Computed values

compound, space group, system, functional, remark, result
Ti5Si3, P63/mcm, interstitial Si, DFT (PBEsol), the same calculation in r2SCAN missed its lab check on diffusion in compounds, "activation energy for migration along [001] 2.50 eV; activation energy for diffusion along c (formation + migration), stoichiometric crystal at 300 °C 3.95 eV"
diffusion of the Co self-interstitial along the coincidence interface of B20 CoSi(001) with two sheets of graphene, -, "supercell with 4:15 surface unit cells, rotation angle 15°, in-plane strains in graphene of 0.8% and -3%", r²SCAN+rVV10, the same calculation in r2SCAN missed its lab check; an idealized interface; the host has moments that may be an artifact; not relaxed in its magnetic state; the interface was relaxed in a higher electronic state, migration barrier along [100] 1.63 eV
TaSi2, P6222, "Co migration by the vacancy mechanism, on Si's site, paired with a vacancy of Si", r2SCAN meta-GGA, not checked against measurements; activation energies built on it missed their lab check, "migration energy along [001] 0.76 eV; upper bound on the migration barrier for three-dimensional diffusion 1.11 eV; highest transition-state energy among the impurity hops, referenced to the ground-state impurity–vacancy complex 0.76 eV"
HfB2 (hafnium diboride), P6/mmm, "vacancy-mediated migration of ruthenium, substituting for Hf, as a complex with a vacant Hf site", HSE06 on r²SCAN geometries, not checked against measurements; a lower path may be missing; a hybrid on so coarse a k-mesh is unreliable in a metal; activation energies built on it missed their lab check, barrier to migration parallel to the (001) plane 5.66 eV
diffusion of the interstitial C in bulk CsCl-type RhAl, -, -, r2SCAN meta-GGA, not checked against measurements, diffusion barrier 0.56 eV
Si vacancy on Ni/Si-terminated δ-Ni2Si(001), -, "bulk-truncated surface, most stable termination", DFT (PBEsol), the same calculation in r2SCAN missed its lab check on pure metals' adatoms; its lowest form is Si vacancy plus Ni vacancy plus Ni adatom; a lower path may exist; a lower form of the defect may exist; may not be converged with the cell's size; this ideal face wouldn't be stable in equilibrium, "migration energy perpendicular to [010] 1.23 eV; saddle-point energy for hopping across [010], referenced to the unreconstructed defect 1.19 eV"
W2C, P-31m, "Ru migration by the vacancy mechanism, on W's site, paired with a vacancy of W", HSE06 on r²SCAN geometries, not checked against measurements; a hybrid on so coarse a k-mesh is unreliable in a metal; activation energies built on it missed their lab check, migration energy along [001] 3.18 eV
NiSi (nickel monosilicide), Pnma, "vacancy-mediated migration of aluminum, at a Si lattice site with a paired Si vacancy, cell axes ordered b < a < c", optB86b-vdW on r²SCAN geometries, not checked against measurements; an upper bound; activation energies built on it missed their lab check, "migration energy along [010] 1.42 eV; upper bound on the migration barrier for three-dimensional diffusion 1.55 eV; highest transition-state energy among the impurity hops, referenced to the ground-state impurity–vacancy complex 0.58 eV"